According to r²SCAN, a substitutional Nb atom in silicon-III (substituted fraction x = 1/64) has a ΔE_sub of 1.8 eV.

According to GGA-PBEsol, Se at the O position (1-fold site) in alpha-vanadium pentoxide (substituted fraction x = 1/20) has a ΔE_sub of 3.1 eV.

According to rVV10, O at the F position in SnFBr [P2₁/m, monoclinic] (substituted fraction x = 1/12) (remark: doubtful: it relaxed to a cell whose proportions differ from the given one's by over 8%) has a ΔE_sub of 1.9 eV.

According to r²SCAN+D3(BJ)-ATM, Cl at the S position in Na₂KPO₃S [Cm, monoclinic] (substituted fraction x = 1/4) has a ΔE_sub of 0.8 eV.

At the r²SCAN+SOC level, Li at the Zn position in ZnRhHfSc [P4mm, tetragonal] (substituted fraction x = 1/8) (remark: doubtful: it includes the strain energy of another functional's geometry) shows a ΔE_sub of 0.9 eV.

According to r²SCAN, Ag at the Mg position (next to 9 In and 3 Mg) in In₃Mg₄ [P6₃/m, hexagonal] (substituted fraction x = 1/16) (remark: doubtful) has a ΔE_sub of 0.1 eV.

At the r²SCAN+rVV10 level, Se substituting for Sb in Cs2SnSb2 [C2/c] (1 in 12) (remark: doubtful: it includes the strain energy of another functional's geometry) shows a ΔE_sub of -0.8 eV.

At the AM05 level, As at the O position (next to 1 Mg and 3 Nb) in Nb₆Mg₃O₁₁ [P3̄m1, trigonal] (substituted fraction x = 1/22) (remark: doubtful: it includes the strain energy of another functional's geometry) shows a ΔE_sub of 5.7 eV.

According to HSE, Se at the O position (site 2 of 2) in monoclinic lanthanum niobate (substituted fraction x = 1/16) (remark: doubtful: it includes the strain energy of another functional's geometry) has a ΔE_sub of 4.4 eV.

At the r²SCAN+SOC level, Cd substituting for Al (6-fold site) in Sr2CaAg2Al7 [C2/m] (1 in 21) (remark: doubtful: it includes the strain energy of another functional's geometry) shows a ΔE_sub of 0.2 eV.

According to MACE-MPA-0 (machine-learned potential), In at the Si position in CdLi₂SiS₄ [I4̄, tetragonal] (substituted fraction x = 1/4) has a ΔE_sub of 0.8 eV.

According to GGA-PBEsol, Co at the Ir position in Sn₂Ir [Fm3̄m, cubic] (substituted fraction x = 1/8) has a ΔE_sub of 0.6 eV.

According to optB88-vdW, Y at the Ca position in Sn₈IrCa₂ [P4/mmm, tetragonal] (substituted fraction x = 1/8) (remark: doubtful: it includes the strain energy of another functional's geometry) has a ΔE_sub of 0.2 eV.

According to AM05, Sn substituting for S (4-fold site) in AgAlS2 [P3m1] (1 in 18) (remark: doubtful: it includes the strain energy of another functional's geometry) has a ΔE_sub of 3.6 eV.

According to SevenNet-l3i5 (machine-learned potential), F at the O position (site 2 of 2) in HgNaPO₄ [Cmcm, orthorhombic] (substituted fraction x = 1/16) has a ΔE_sub of -0.9 eV.

At the GGA-PBEsol level, S at the O position (site 2 of 8) in VTi₂HfO₈ [Cm, monoclinic] (substituted fraction x = 1/32) shows a ΔE_sub of 4.3 eV.

At the GGA-PBEsol level, Cl at the Br position in cubic YbCsBr₃ [Pm3̄m, cubic] (substituted fraction x = 1/24) shows a ΔE_sub of -0.4 eV.

According to r²SCAN+SOC, Ga at the Al position in cubic titanium trialuminide (substituted fraction x = 1/48) (remark: doubtful: it includes the strain energy of another functional's geometry) has a ΔE_sub of 0.1 eV.

According to GAM, P at the S position (site 4 of 8) in WNbTa₂S₈ [P3m1, trigonal] (substituted fraction x = 1/32) (remark: doubtful: it includes the strain energy of another functional's geometry) has a ΔE_sub of 1.8 eV.

According to SCAN, Mg at the W position in hexagonal tungsten mononitride [P6̄m2, hexagonal] (substituted fraction x = 1/18) (remark: doubtful: it includes the strain energy of another functional's geometry) has a ΔE_sub of -3.6 eV.

At the HSE level, P substituting for Se (next to 2 Cd, 1 Hg and 1 Zn) in Cd3Hg3Zn2Se8 [Cmm2] (1 in 16) (remark: doubtful: it includes the strain energy of another functional's geometry) shows a ΔE_sub of 2.4 eV.

According to r²SCAN, As at the Si position (9-fold site) in pentaniobium trisilicide (Nb₅Si₃) [Fmmm, orthorhombic] (substituted fraction x = 1/12) has a ΔE_sub of 0.5 eV.

At the HSE level, Na substituting for La in rhombohedral LaAlO3 [R-3c] (1 in 8) (remark: doubtful: it includes the strain energy of another functional's geometry) shows a ΔE_sub of 10.2 eV.

At the vdW-DF-cx level, In at the Ti position (site 1 of 2) in Ti₂HfSiC₄ [P3m1, trigonal] (substituted fraction x = 1/8) (remark: doubtful: it includes the strain energy of another functional's geometry) shows a ΔE_sub of 3.9 eV.

At the r²SCAN+D3(BJ)-ATM level, S at the Se position (site 2 of 10) in a sheet of ordered Hf₀.₆Zr₀.₂Ti₀.₂Se₂ (substituted fraction x = 1/20) shows a ΔE_sub of -0.5 eV.

At the DFT-LDA level, P substituting for S in AgCuS [Cmcm] (1 in 8) (remark: doubtful: it includes the strain energy of another functional's geometry) shows a ΔE_sub of 0.7 eV.

At the GGA-PBEsol level, Mo at the vanadium position (site 1 of 4) in V₂O₃F₃ [P1, triclinic] (substituted fraction x = 1/12) (remark: doubtful: two programs disagree under PBEsol) shows a ΔE_sub of 1.6 eV.

At the GGA-PBEsol level, Ba at the Ca position in Ca₂Sr₅ [C2/m, monoclinic] (substituted fraction x = 1/8) shows a ΔE_sub of 0.0 eV.

At the PET-MAD-S 1.6 (machine-learned potential) level, B at the N position (site 3 of 3) in Ta₅HfN₆ [P3̄m1, trigonal] (substituted fraction x = 1/24) shows a ΔE_sub of 1.7 eV.

According to SOGGA, Ga at the Ge position (site 1 of 3) in Ni₂Pt₃Ti₅Ge₅ [C2, monoclinic] (substituted fraction x = 1/10) (remark: doubtful: it includes the strain energy of another functional's geometry) has a ΔE_sub of 0.8 eV.

At the r²SCAN+rVV10 level, Mo at the Hf position in 1T-hafnium diselenide (substituted fraction x = 1/9) shows a ΔE_sub of 3.6 eV.

At the HSE level, S substituting for P (9-fold site) in TiIrP [P31m] (1 in 9) (remark: doubtful: it includes the strain energy of another functional's geometry) shows a ΔE_sub of 0.9 eV.